First-principles data

According to HSE06, the (100) surface of Rh2O3 in Pbcn (10.8 Å film) has a γ_surf of 1.4 J/m².